DFT results

| crystal | space group | case | theory | remark | result |
|---|---|---|---|---|---|
| NiPt9Si5 | I-4m2 | neutral Pt vacancy (site 1 of 5), 30-atom supercell | HSE06 hybrid DFT | - | electronic density of states near the Fermi level (within about 0.4 eV) 0.259 states/eV per atom |
| ordered Hf0.5Ti0.5Ni (11-20) | R-3m | 8.3 Å thick | HSE06 hybrid DFT | - | calculated band-gap energy 0.00 eV |
| SrMgZn | P-6m2 | (11-20) surface, 4.8 Å film | HSE06 hybrid DFT | doubtful: it includes the strain energy of another functional's geometry | surface energy 0.58 J m-2 |
| Mo2WTaN4 | C2 | - | r2SCAN meta-GGA | - | electronic density of states near the Fermi level (within about 0.4 eV) 0.503 states/eV per atom |
| HfSTe | P-3m1 | Bi substituting for Te, 1 in 8 | optB88-vdW | doubtful: it includes the strain energy of another functional's geometry | substitutional energy 1.57 eV |
| AlGaIn2P4 | Pm | neutral P vacancy (site 3 of 8), 32-atom supercell | r2SCAN meta-GGA | - | average outward movement of the atoms coordinating the defect site -0.046 Å; maximum host-atom displacement 0.651 Å |
| PdIr2Ti3 | P4/mmm | neutral Pd-on-Ir antisite defect, 24-atom supercell | HSE06 hybrid DFT | - | electronic density of states near the Fermi level (within about 0.4 eV) 0.749 states/eV per atom |
| WAlO4 | C2/m | B substituting for Al, 1 in 8 | r²SCAN+D3(BJ)-ATM | doubtful: the cell isn't fully relaxed | calculated largest energy gap near the Fermi level 1.125 eV; calculated E_LUMO − E_HOMO 1.125 eV |
| V5As3 | C2/c | Ge substitutional on As (next to 2 As and 8 V), 1 out of 12 | mBEEF | doubtful: it includes the strain energy of another functional's geometry | substitutional energy -0.18 eV |
| TiW2HfO8 | Cmm2 | - | r2SCAN meta-GGA | - | a-axis lattice constant 6.822 Å; unit cell dimension b 6.854 Å; cell length c 5.858 Å |
| In4AlN5 | I-4m2 | (100) surface, 6.9 Å film | PBEsol+D3(BJ) | doubtful: it includes the strain energy of another functional's geometry | surface energy 1.91 J m-2 |
| Ga5PAs3Sb (11-20) | R3m | 8.1 Å thick | WC | - | ionisation energy 4.88 eV |
| Sn4GeSSe9 | P1 | neutral S self-interstitial, 30-atom supercell, referenced to the pure elements | rVV10 | - | formation enthalpy 0.71 eV |
| TiZr3N | R-3m | C substitutional on N, 1 out of 7 | r2SCAN meta-GGA | - | a-axis lattice constant 6.372 Å; cell length c 7.805 Å; average nearest-neighbor distance at the 6-coordinate dopant site 2.270 Å; ΔV_atom/V_atom 0.657 % |
| Al2HgTe2Se2 | P1 | - | DD-RSH-CAM | - | calculated band-gap energy 2.07 eV |
| RhFeTi4 (101) | P4/mmm | 11.4 Å thick | PET-OMat-S (machine-learned potential) | - | surface energy 2.06 J m-2 |
| WSi2C3 | - | (010) surface slab, film thickness ~14 Å, plane indexed on the ordered lattice, Ge replacing the outermost C atoms | HSE06 hybrid DFT | - | electron work function 4.50 eV |
| NiSi2 | Fm-3m | Ir substituting for Si, 1 in 16 | LDA (VWN) | - | electronic density of states near the Fermi level (within about 0.4 eV) 0.332 states/eV per atom |
| tetragonal PtS | - | Ca substitutional on Pt, 1 out of 16 | SevenNet-l3i5 (machine-learned potential) | - | substitutional energy -2.52 eV |
| Ta5B2P | Fmmm | Hf substituting for Ta (4-fold site), 1 in 20 | r2SCAN meta-GGA | - | a-axis lattice constant 8.746 Å; unit cell dimension b 8.743 Å; cell length c 11.47 Å; average nearest-neighbor distance at the 4-coordinate dopant site 2.489 Å; ΔV_atom/V_atom 0.572 % |
| Ba8Sb3AsH4 | I4mm | - | r2SCAN meta-GGA | - | ΔEf -1.09 eV per atom |
| ordered InAs0.4Sb0.6 (010) | Cm | 6.7 Å thick | r2SCAN meta-GGA | - | ionisation energy 4.93 eV |
| In3Cu8Mg | P3m1 | neutral In vacancy (next to 12 Cu, 3 In and 1 Mg), 36-atom supercell, referenced to the pure elements | r2SCAN meta-GGA | - | formation enthalpy 1.28 eV |
| Al4ZnO7 | C2/c | neutral Zn-on-Al antisite defect (site 2 of 2), 48-atom supercell | M06-SX | - | calculated largest energy gap near the Fermi level 3.372 eV; calculated E_LUMO − E_HOMO 2.331 eV; net magnetic moment of the simulation cell (spin only) 1 μB; maximum spin magnetic moment on a single atom 0.693 μB |
| ordered YGa1.5Al1.5 (10-11) | R-3m | 10.4 Å thick | r²SCAN+rVV10 | doubtful: it includes the strain energy of another functional's geometry | surface energy 1.20 J m-2 |
| ordered ScSi0.25Ge0.75 | Cm | - | GGA-PBEsol | - | electronic density of states near the Fermi level (within about 0.4 eV) 0.515 states/eV per atom; mixing enthalpy with respect to Cmcm ScSi and Cmcm ScGe 4.217 meV per atom |
| CuIn2AsSe2 | I-4m2 | (100) surface, 6.3 Å film | r2SCAN meta-GGA | - | surface energy 0.56 J m-2 |
| NiFeSr2O6 | Fm-3m | neutral Fe-on-Ni antisite defect, 40-atom supercell | HSE06 hybrid DFT | doubtful | net magnetic moment of the simulation cell (spin only) 20 μB |
| BaCaMg | C2/m | La substituting for Ca, 1 in 12 | r2SCAN meta-GGA | - | substitutional energy 0.43 eV |
| Ta2WB2 | P4/mbm | (100) surface, 12.1 Å film | AM05 | - | electronic density of states near the Fermi level (within about 0.2 eV) 0.476 states/eV per atom |
| SnKH (100) | Ama2 | 9.3 Å thick | DFT-LDA | doubtful: it includes the strain energy of another functional's geometry | surface energy 0.48 J m-2 |
| Zn2Cu2La | I4/mmm | neutral Zn vacancy, 25-atom supercell | r2SCAN meta-GGA | - | electronic density of states near the Fermi level (within about 0.4 eV) 0.576 states/eV per atom |